Crystal & System & Method & Remark & Result \\
\hline
a 3-layer stack of MoS2 in AbA BcB AbA stacking & sites lettered from the bottom, anions in capitals, doped by two symmetric gates, carriers at 300 K, atoms held fixed & rev-vdW-DF2 & not checked against measurements; rough if the carriers fill a light pocket & electron chemical potential referenced to the valence band maximum (VBM) at a hole density p_2D = 3×10¹³ cm⁻² -82 meV; electron chemical potential referenced to the valence band maximum (VBM) at a hole density p_2D = 1×10¹³ cm⁻² -16 meV; electron chemical potential referenced to the valence band maximum (VBM) at a hole density p_2D = 0.3×10¹³ cm⁻² 26 meV; Fermi level (CBM set to zero) when doped with 0.3×10¹³ electrons per square centimetre -77 meV; Fermi level (CBM set to zero) when doped with 1×10¹³ electrons per square centimetre -45 meV; Fermi level (CBM set to zero) when doped with 3×10¹³ electrons per square centimetre -13 meV \\
a parallel bilayer of MoSe2 on WSe2 in AbA CaC stacking & sites lettered from the bottom, anions in capitals, strained to a common lattice, doped by two symmetric gates, carriers at 300 K, atoms held fixed & DFT-LDA & not checked against measurements; rough if the carriers fill a light pocket & electron chemical potential referenced to the valence band maximum (VBM) at a hole density p_2D = 3×10¹³ cm⁻² -47 meV; electron chemical potential referenced to the valence band maximum (VBM) at a hole density p_2D = 1×10¹³ cm⁻² 3 meV; electron chemical potential referenced to the valence band maximum (VBM) at a hole density p_2D = 0.3×10¹³ cm⁻² 40 meV; Fermi level (CBM set to zero) when doped with 0.3×10¹³ electrons per square centimetre -68 meV; Fermi level (CBM set to zero) when doped with 1×10¹³ electrons per square centimetre -34 meV; Fermi level (CBM set to zero) when doped with 3×10¹³ electrons per square centimetre 1 meV \\
a parallel bilayer of WS2 on MoS2 in AbA BcB stacking & sites lettered from the bottom, anions in capitals, strained to a common lattice, doped by two symmetric gates, carriers at 300 K, atoms held fixed & rev-vdW-DF2 & not checked against measurements; rough if the carriers fill a light pocket & electron chemical potential referenced to the valence band maximum (VBM) at a hole density p_2D = 3×10¹³ cm⁻² -67 meV; electron chemical potential referenced to the valence band maximum (VBM) at a hole density p_2D = 1×10¹³ cm⁻² -8 meV; electron chemical potential referenced to the valence band maximum (VBM) at a hole density p_2D = 0.3×10¹³ cm⁻² 32 meV; Fermi level (CBM set to zero) when doped with 0.3×10¹³ electrons per square centimetre -35 meV; Fermi level (CBM set to zero) when doped with 1×10¹³ electrons per square centimetre -3 meV; Fermi level (CBM set to zero) when doped with 3×10¹³ electrons per square centimetre 15 meV \\
3-layer WS2 with AbA BcB AbA stacking & stacking listed bottom to top, anions in uppercase, symmetric dual-gate doping, electronic temperature 300 K, fixed atomic positions & rev-vdW-DF2 & not checked against measurements; rough if the carriers fill a light pocket & electron chemical potential referenced to the valence band maximum (VBM) at a hole density p_2D = 3×10¹³ cm⁻² -91 meV; electron chemical potential referenced to the valence band maximum (VBM) at a hole density p_2D = 1×10¹³ cm⁻² -20 meV; electron chemical potential referenced to the valence band maximum (VBM) at a hole density p_2D = 0.3×10¹³ cm⁻² 23 meV; Fermi level (CBM set to zero) when doped with 0.3×10¹³ electrons per square centimetre -80 meV; Fermi level (CBM set to zero) when doped with 1×10¹³ electrons per square centimetre -47 meV; Fermi level (CBM set to zero) when doped with 3×10¹³ electrons per square centimetre -14 meV \\
AbA-CaC-AbA polytype of 3-layer MoSe2 & stacking listed bottom to top, anions in uppercase, symmetric dual-gate doping, electronic temperature 300 K, fixed atomic positions & rev-vdW-DF2 with spin-orbit coupling & not checked against measurements; rough if the carriers fill a light pocket & electron chemical potential referenced to the valence band maximum (VBM) at a hole density p_2D = 3×10¹³ cm⁻² -57 meV; electron chemical potential referenced to the valence band maximum (VBM) at a hole density p_2D = 1×10¹³ cm⁻² -7 meV; electron chemical potential referenced to the valence band maximum (VBM) at a hole density p_2D = 0.3×10¹³ cm⁻² 32 meV; Fermi level (CBM set to zero) when doped with 0.3×10¹³ electrons per square centimetre -61 meV; Fermi level (CBM set to zero) when doped with 1×10¹³ electrons per square centimetre -27 meV; Fermi level (CBM set to zero) when doped with 3×10¹³ electrons per square centimetre 8 meV \\
4-layer stack of BN in Ab Bc Ab Bc stacking & stacking listed bottom to top, anions in uppercase, symmetric dual-gate doping, electronic temperature 300 K, fixed atomic positions & rev-vdW-DF2 & not checked against measurements; rough if the carriers fill a light pocket & electron chemical potential referenced to the valence band maximum (VBM) at a hole density p_2D = 3×10¹³ cm⁻² -1 meV; electron chemical potential referenced to the valence band maximum (VBM) at a hole density p_2D = 1×10¹³ cm⁻² 34 meV; electron chemical potential referenced to the valence band maximum (VBM) at a hole density p_2D = 0.3×10¹³ cm⁻² 64 meV \\